r2SCAN+rVV10 predicts that CuAuI2 (space group Cmme) has a formation energy of -0.09 eV per atom.
r²SCAN gives Y2Fe2Br (space group P-6m2) a formation energy of -0.54 eV per atom.